First-principles data

Q: What does SevenNet-0 (machine-learned potential) give for tetragonal Nb2Ni [I4/mcm]?
A: The lowest optical phonon frequency at Γ (imaginary shown as negative) is 85.72 cm⁻¹.

Task: estimate the rMGGAC result for trigonal CaRhO6Br [P312] (lattice parameters set to CaRhO6I values).
Answer: calculated direct band gap 1.020 eV

Task: estimate the EAM (force field) result for Cu2Ta3 [P-3m1].
Answer: average volume per atom 16.2 Å³/atom

Task: estimate the DFT-LDA result for tetragonal CaPd2PGe [I4mm].
Answer: average DOS within approximately ±0.2 eV of the Fermi level 0.478 states/eV per atom